First-principles data

Calculations on a Ga atom (bonded to 4 O; 3.90 Å from the defect) at an O vacancy holding one H (charge -1; as H on metal; the missing O was bonded to 1 In, 1 Ga and 1 Zn; nearest metals Zn at 1.8 Å, In at 2.4 Å, Ga at 2.8 Å, In at 2.9 Å and Zn at 3.0 Å) in low-density non-crystalline InGaZnO4 (mass density 5.53 g/cm³) with LAK on r2SCAN geometries (remark: such values missed their lab check; a learned potential made the glass; metals trap two of the electrons, and in HSE06 such forms are almost never as stable as charge +1; includes a lasting rearrangement of the glass) yield a quadrupole coupling C_Q of ⁷¹Ga of -20.0 MHz.

Calculations on a Ga atom (bonded to 4 O; 2.78 Å from the defect) at an O vacancy holding two H (charge +2; as one H on metal and a hydroxyl; the missing O was bonded to 3 Ga; nearest metals Ga at 1.8 Å, Ga at 1.9 Å, Ga at 2.2 Å, Ga at 2.8 Å and Ga at 2.9 Å) in Ga2O3 in the amorphous phase with LAK on r2SCAN geometries (remark: such values missed their lab check; a learned potential made the glass) yield a quadrupole coupling C_Q of ⁷¹Ga of 18.5 MHz.